DFT results

## KCuNbN2 (space group P-4m2, #115), -0.8% biaxial strain in the (100) plane
revTPSS results
electronic density of states near the Fermi level (within about 0.2 eV): 0.522 states/eV per atom

## B1 InSb, -1% uniaxial strain along [111]
DFT (PBE) results
remark: doubtful: the k-mesh, or the interpolation on it, may be too coarse
electronic density of states near the Fermi level (within about 0.2 eV): 0.613 states/eV per atom
Fermi velocity averaged over the Fermi surface: 10.02 10⁵ m/s

## IrPt (space group C2/m), at 8 GPa
DFT-LDA results
electronic density of states near the Fermi level (within about 0.2 eV): 1.249 states/eV per atom
Fermi velocity averaged over the Fermi surface: 3.996 10⁵ m/s

## Ni2CsSe2 (space group I4/mmm, #139)
LAK results
electronic density of states near the Fermi level (within about 0.2 eV): 0.606 states/eV per atom
spin polarization around the Fermi energy: -66.14 %
maximum spin magnetic moment on a single atom: 1.080 μB

## FeCo3 (space group P4/mmm, #123)
WC results
electronic density of states near the Fermi level (within about 0.2 eV): 1.036 states/eV per atom
Fermi velocity averaged over the Fermi surface: 3.217 10⁵ m/s
spin polarization around the Fermi energy: -65.60 %
maximum spin magnetic moment on a single atom: 2.541 μB
relative energy vs. the Cmmm polymorph: 3.57 meV/atom

## TiWN2 (space group R-3m, #166), at 3 GPa
DFT-LDA results
electronic density of states near the Fermi level (within about 0.2 eV): 0.518 states/eV per atom
Fermi velocity averaged over the Fermi surface: 6.102 10⁵ m/s

## AgZnH2 (space group P4/mmm, #123)
r2SCAN meta-GGA results
electronic density of states near the Fermi level (within about 0.2 eV): 0.157 states/eV per atom
Fermi velocity averaged over the Fermi surface: 11.48 10⁵ m/s

## TaGeSi (space group I4mm, #107)
DFT (PBE) results
electronic density of states near the Fermi level (within about 0.2 eV): 0.284 states/eV per atom
Fermi velocity averaged over the Fermi surface: 7.565 10⁵ m/s